crystal; symmetry; system; method; bond length r(O–O) in the defect center [angstrom]
CaF2; Fm-3m; O_F–O_F center, charge +1, D2h symmetry; HSE06 at r²SCAN's lattice; 1.317